Crystal; Space group; Theory; Result
HgGa₂Se₄ (mercury gallium selenide); C2/m, no. 12; HSE06+D3; mean atomic volume 24.3 Å³/atom
intermetallic Pd₃In₄; P4/mmm, no. 123; DFT (PBEsol); "smallest principal value of the phonon-limited resistivity tensor at 300 K 12.36 micro-ohm cm; ratio of the largest to the smallest principal resistivity 1.04; Ziman resistivity ρ_e-ph at T = 77 K 2.76 micro-ohm cm; phonon-limited (1/ρ)(dρ/dT) at T = 300 K 0.34 % per K; Drude transport lifetime τ_tr at T = 300 K 7.7 fs; DFT-PBEsol intraband plasma frequency 7.07 eV"
GaCuGeSiAs₄; I4̄, no. 82; DFT (r2SCAN); mean atomic volume 21.6 Å³/atom
Y₂GeI₂; P3̄m1, no. 164; r2SCAN+rVV10; "largest principal effective mass of holes 10.09 m_e; energy separation between the highest and second-highest valence bands at the VBM k-point 0.00 eV; smallest splitting between the lowest and next conduction bands near the conduction band minimum 2.43 eV; closest approach in energy of the top valence band to the next lower band around the VBM 0.00 eV; average in-plane hole effective mass 0.66 m_e"